DFT results

In5AlAs4Sb2 (P1) | LDA (remark: doubtful: the k-points may have missed a band edge, or a crossing of bands) | computed E_LUMO − E_HOMO: 0.132 eV
Sc3Ga3Al2N8 (P-4), neutral Al vacancy (site 1 of 2), 32-atom cell | HSE06 | computed E_LUMO − E_HOMO: 0.000 eV | net magnetic moment of the simulation cell (spin only): 1 Bohr magnetons | maximum local spin moment: 0.181 Bohr magnetons
AlIn6N7 (R3m) | PBEsol | computed E_LUMO − E_HOMO: 0.000 eV
Li2TlI3 (P-4m2), neutral I vacancy (4-fold site), 48-atom cell | r2SCAN (remark: doubtful: a missing or small moment may come from starting with too little spin, or none) | computed E_LUMO − E_HOMO: 0.000 eV
Ag2BaGeSeTe3 (P1), Cl(Te) (site 3 of 3), 1-in-12 replacement | HSE06 | computed E_LUMO − E_HOMO: 0.000 eV
B20 RuSi, Br(Si), 1-in-16 replacement | PBEsol | computed E_LUMO − E_HOMO: 0.000 eV
Sn3TiS4Te4 (Cm), Cl(Te) (site 1 of 3), 1-in-8 replacement | r2SCAN | computed E_LUMO − E_HOMO: 0.000 eV
scheelite-type BaWO4 (I41/a), Re substituting for W, 1 in 4 | DD-RSH-CAM | computed E_LUMO − E_HOMO: 3.859 eV | net magnetic moment of the simulation cell (spin only): 1 Bohr magnetons | maximum local spin moment: 0.739 Bohr magnetons
SnZnCu2Se4 (I-42m) | HSE06 | computed E_LUMO − E_HOMO: 0.672 eV
Zr2PdS4 (I41/amd), B substituting for S, 1 in 16 | HSE06 (remark: doubtful: the moment doesn't fit the electron count, so bands are partly filled on this k-mesh) | computed E_LUMO − E_HOMO: 0.000 eV | net magnetic moment of the simulation cell (spin only): 1.5 Bohr magnetons | maximum local spin moment: 0.226 Bohr magnetons
CsLiFeS2 (Cmme), P substituting for S, 1 in 12 | LDA (remark: doubtful: the moment doesn't fit the electron count, so bands are partly filled on this k-mesh) | computed E_LUMO − E_HOMO: 0.000 eV
NaHCN2 (Pbcm), neutral Vac(N) (3-fold site), 40 atoms per supercell | LDA | computed E_LUMO − E_HOMO: 0.720 eV
LiNbO2 (P63/mmc), Pb substituting for Nb, 1 in 8 | DSH | computed E_LUMO − E_HOMO: 0.000 eV | net magnetic moment of the simulation cell (spin only): 1 Bohr magnetons | maximum local spin moment: 0.089 Bohr magnetons
InTe (I4/mcm) | PBEsol+SOC | computed E_LUMO − E_HOMO: 0.000 eV
In8P3Sb5 (R3m) | mBEEF | computed E_LUMO − E_HOMO: 0.000 eV
CuBaSb (P63/mmc), Sn(Sb), 1-in-8 replacement | HSEsol | computed E_LUMO − E_HOMO: 0.000 eV
SC16 GaAs (Pa-3), Ir(Ga), 1-in-16 replacement | PBEsol | computed E_LUMO − E_HOMO: 0.000 eV
AlGa5P4Sb2 (Pmm2), neutral Vac(Ga) (site 2 of 3), 48 atoms per supercell | LDA | computed E_LUMO − E_HOMO: 0.000 eV
Y2LuAlO6 (R-3), neutral O vacancy, 30-atom cell | ωB97X | computed E_LUMO − E_HOMO: 6.605 eV
B20 FeSi, Ir(Fe), 1-in-16 replacement | PBEsol | computed E_LUMO − E_HOMO: 0.000 eV
Al3InAs2Sb2 (R3m), neutral Sb(Al) (next to 1 As and 3 Sb), 32 atoms per supercell | PBEsol | computed E_LUMO − E_HOMO: 0.000 eV
IrZrScMg (F-43m), In(Mg), 1-in-8 replacement | HSE06 | computed E_LUMO − E_HOMO: 0.000 eV
SnSb4Se7 (P-3m1), As(Se) (site 4 of 4), 1-in-28 replacement | optPBE-vdW | computed E_LUMO − E_HOMO: 0.000 eV
PbFCl-type LaSF, P(S), 1-in-8 replacement | LDA | computed E_LUMO − E_HOMO: 0.000 eV
Au3ScO6 (P-1), Pb(Au) (site 2 of 3), dopant: Pb, 16.7% | GAM | computed E_LUMO − E_HOMO: 0.000 eV
laitakarite (Bi4Se3), Fe(Bi) (3-fold site), dopant: Fe, 25% | r2SCAN (remark: doubtful: the moment doesn't fit the electron count, so bands are partly filled on this k-mesh) | computed E_LUMO − E_HOMO: 0.000 eV
Al5NAs3Sb (Cm), Te(As) (site 1 of 3), 1-in-18 replacement | vdW-DF-cx | computed E_LUMO − E_HOMO: 0.000 eV
Hf2ZrTiAsS7 (P1), middle pair | TM | computed E_LUMO − E_HOMO: 0.000 eV
Ga2InP3 (P2), neutral Vac(P) (next to 3 Ga and 1 In), 24 atoms per supercell | PBEsol | computed E_LUMO − E_HOMO: 0.000 eV
GaInAsSb (P-4m2) | WC | computed E_LUMO − E_HOMO: 0.000 eV
rock-salt YN (Fm-3m) | LDA | computed E_LUMO − E_HOMO: 0.105 eV
Sn3Sb4 (P-43m), neutral Sn interstitial, 28-atom cell | HSE06 | computed E_LUMO − E_HOMO: 0.000 eV